{"formula": "6-layer WS2 with AbA BcB AbA BcB CaC AbA stacking", "case": "stacking written from the bottom layer up, anion sites capitalized", "xc": "r2SCAN+rVV10", "separation of the closest atomic planes of layers 1 and 2 (numbered bottom to top) [angstrom]": 3.131, "separation of the closest atomic planes of layers 2 and 3 (numbered bottom to top) [angstrom]": 3.120, "separation of the closest atomic planes of layers 3 and 4 (numbered bottom to top) [angstrom]": 3.118, "separation of the closest atomic planes of layers 4 and 5 (numbered bottom to top) [angstrom]": 3.119, "separation of the closest atomic planes of layers 5 and 6 (numbered bottom to top) [angstrom]": 3.131}